First-principles data

We ran hybrid DFT (HSE06) on Te substituting for B in CuBS2 (I-42d) (1 in 8) and found that its theoretical energy separation between the highest filled and lowest empty states is 0.000 eV.
When a gallium atom occupying a zinc lattice site (GaZn) in CdZn2O3 (I-4m2) (sublattice concentration 1/10) is calculated with DFT-PBEsol, the theoretical energy separation between the highest filled and lowest empty states is 0.000 eV.
We ran hybrid DFT (HSE06) on a tin atom occupying a sulfur lattice site (SnS) (site 8 of 8) in ZnS (P3m1) (12.5% Sn doping) and found that its theoretical energy separation between the highest filled and lowest empty states is 0.000 eV.
When Ce substituting for V in Sr3V2O8 (R-3m) (1 in 4) is calculated with hybrid DFT (HSE06), the theoretical energy separation between the highest filled and lowest empty states is 0.000 eV.
We ran HISS on RbEuS2O8 (C2/c) and found that its theoretical energy separation between the highest filled and lowest empty states is 4.475 eV and its maximum site-projected spin moment is 5.963 μ_B.
When BaSrPt (F-43m) is calculated with HSE12 (remark: doubtful), the theoretical energy separation between the highest filled and lowest empty states is 0.168 eV.
We ran HSE06+D3(BJ) on a neutral S vacancy (site 2 of 6) in W3MoS6Te2 (P3m1) (36-atom cell) and found that its theoretical energy separation between the highest filled and lowest empty states is 0.046 eV.
When a tin atom occupying an arsenic lattice site (SnAs) in BeZnGe2As4 (I-42m) (sublattice concentration 1/16) is calculated with DFT (LDA), the theoretical energy separation between the highest filled and lowest empty states is 0.000 eV.
We ran hybrid DFT (HSE06) on a hydrogen atom occupying an oxygen lattice site (HO) (next to 1 Cu and 2 Mo) in CuMoO4-III (P-1) (12.5% H doping) (remark: not the ground state) and found that its theoretical energy separation between the highest filled and lowest empty states is 1.535 eV, its total spin moment ms of the cell is 1 μ_B and its maximum site-projected spin moment is 0.765 μ_B.
We ran rev-vdW-DF2 on Ag substituting for Sn (site 2 of 2) in PbSn4Te5 (C2/m) (1 in 12) and found that its theoretical energy separation between the highest filled and lowest empty states is 0.000 eV.
When wurtzite-derived beta-CuGaO2 is calculated with DFT-PBEsol, the theoretical energy separation between the highest filled and lowest empty states is 0.172 eV.
We ran r²SCAN+rVV10 on a tin atom occupying a bismuth lattice site (SnBi) in double perovskite Bi2MnNiO6 (P2_1/c) (sublattice concentration 1/8) and found that its theoretical energy separation between the highest filled and lowest empty states is 0.423 eV.
We ran DSH on an aluminum atom occupying a lead lattice site (AlPb) in γ-CsPbCl3 (25% Al doping) and found that its theoretical energy separation between the highest filled and lowest empty states is 0.000 eV.
We ran DFT-PBEsol on the neutral titanium interstitial (Ti_i) in spinel CdIn2O4 (supercell size: 28 atoms) and found that its theoretical energy separation between the highest filled and lowest empty states is 0.000 eV.
We ran rVV10 on an aluminum atom occupying a chromium lattice site (AlCr) in 2H-CrS2 (sublattice concentration 1/8) and found that its theoretical energy separation between the highest filled and lowest empty states is 0.000 eV.
We ran DFT (LDA) on In7GaTe4Se4 (Pm) (remark: doubtful: the k-points may have missed a band edge, or a crossing of bands) and found that its theoretical energy separation between the highest filled and lowest empty states is 0.110 eV.
We ran DFT (LDA) on a chlorine atom occupying a nitrogen lattice site (ClN) (site 1 of 2) in orthorhombic BeSiN2 (Pna2_1) (12.5% Cl doping) and found that its theoretical energy separation between the highest filled and lowest empty states is 1.330 eV.
When a neutral indium vacancy defect (VIn) (site 2 of 4) in In4Ga3P6As (Cm) (supercell size: 42 atoms) is calculated with OFR2, the theoretical energy separation between the highest filled and lowest empty states is 0.000 eV.
When a neutral zinc vacancy defect (VZn) (site 1 of 7) in ordered Mg0.125Zn0.875S0.625Se0.375 (Cm) (supercell size: 32 atoms) is calculated with hybrid DFT (HSE06), the theoretical energy separation between the highest filled and lowest empty states is 0.000 eV and the maximum site-projected spin moment is 0.346 μ_B.
We ran HSE06+D3(BJ) on a neutral sulfur vacancy defect (VS) (site 1 of 2) in Hf3S4Se2 (P31m) (supercell size: 27 atoms) and found that its theoretical energy separation between the highest filled and lowest empty states is 0.000 eV.
We ran HISS on a germanium atom occupying a magnesium lattice site (GeMg) in anti-bixbyite Mg3N2 (sublattice concentration 1/24) and found that its theoretical energy separation between the highest filled and lowest empty states is 1.645 eV.
We ran DFT-PBEsol on a gallium atom occupying a germanium lattice site (GaGe) (site 6 of 6) in Ge11C (C2) (sublattice concentration 1/22) and found that its theoretical energy separation between the highest filled and lowest empty states is 0.000 eV.
We ran DFT (r2SCAN) on the neutral copper interstitial (Cu_i) in ordered AlP0.2As0.4Sb0.4 (R3m) (supercell size: 40 atoms) (remark: doubtful: the moment doesn't fit the electron count, so bands are partly filled on this k-mesh) and found that its theoretical energy separation between the highest filled and lowest empty states is 0.000 eV.
We ran DFT (LDA) on neutral interstitial oxygen (O_i) in SrRuIrO6 (P312) (supercell size: 27 atoms) and found that its theoretical energy separation between the highest filled and lowest empty states is 0.000 eV.